Experiment gives Al2Si2O7 (metakaolinite) a density of 2.6 g/cm³ (298 K).
Q: What does DFT-r2SCAN give for Al₂Si₂O₇ (space group C2/m)?
A: The density is 3.43 g cm⁻³, the decomposition energy (negative if stable) is 80 meV atom⁻¹ and the cohesion energy is 6.39 eV/atom.

Q: What does r²SCAN+rVV10 give for PdPbF₆ (space group R3̄)?
A: The density is 6.04 g cm⁻³, the decomposition energy (negative if stable) is 31 meV atom⁻¹ and the cohesion energy is 3.54 eV/atom.

Q: What does DFT-PBE give for OsHoB₂ (space group Pnma)?
A: The density is 12.61 g cm⁻³, the decomposition energy (negative if stable) is -2 meV atom⁻¹ and the D(EF) is 0.42 per eV per atom.

Task: estimate the r²SCAN+D3 result for Mg(H₅O₂)F₃·4H₂O (space group P1̄).
Answer: density 1.74 g cm⁻³

Task: estimate the DFT-r2SCAN result for OsFe₂Si (space group F4̄3m).
Answer: density 11.27 g cm⁻³, decomposition energy (negative if stable) -3 meV atom⁻¹, cohesion energy 5.73 eV/atom and D(EF) 0.46 per eV per atom

Q: What does DFT-r2SCAN give for Cu₂KAs₄ (space group I4/mmm)?
A: The density is 4.96 g cm⁻³, the decomposition energy (negative if stable) is 47 meV atom⁻¹, the cohesion energy is 3.06 eV/atom and the D(EF) is 0.19 per eV per atom.

When KMnO4 (Pnma) is measured, the density is 2.703 g/cm³ (293 K) and the cohesive energy is 2203.8 kJ/mol (298 K).
Task: estimate the DFT-r2SCAN result for potassium permanganate (space group I4₁/a).
Answer: density 2.77 g cm⁻³ and cohesion energy 4.13 eV/atom

Task: estimate the DFT-r2SCAN result for TcSrN₃ (space group C2/c).
Answer: density 4.56 g cm⁻³ and cohesion energy 5.02 eV/atom